- Ti (P63/mmc), Ni diffusing interstitially: r²SCAN (remark: this method missed its lab check) energy of the highest saddle above the substitutional guest 1.22 eV